Computed values

Within hybrid DFT (HSE06), C(O)-In(Hf) in monoclinic HfO2 (P21/c, no. 14) (in its lowest form at each charge) (remark: the supercell may bias an open shell's anisotropy; not checked against measurements) is found to have a lowest principal value of the force dipole tensor at defect charge q = 0 (positive when it dilates the crystal) of 2.6 eV, an intermediate principal elastic dipole component, charge 0 (sign convention: positive = expansive) of 7.7 eV and an elastic dipole tensor, max. principal value (q = 0, > 0 for expansion) of 18.4 eV.